Simulation summary

## RuCu5 (C2/m, No. 12), (100) slab, 11.5 Å thick layer
DFT-r2SCAN results
vacuum work function: 4.77 eV

## Hf5In2 (C2/m, No. 12), (100) slab, 6.3 Å thick layer
DFT-HSE06 results
vacuum work function: 3.42 eV

## Ti3Ru (Fm-3m, No. 225), (110) slab, 4.4 Å thick layer
DFT-r2SCAN results
vacuum work function: 4.06 eV

## Hf2CSn (R3m, No. 160), (11-20) slab, 9.9 Å thick layer
DFT-HSE06 results
vacuum work function: 3.57 eV